According to PBEsol, NbAu2Co (P4/mmm) has a D_calc of 14.65 g/cc, an average nearest-neighbor distance of 2.679 angstrom, a cell length a of 3.789 angstrom, a c-axis length of 4.308 angstrom and an average nearest-neighbor distance at the 12-coordinate Au site of 2.805 angstrom.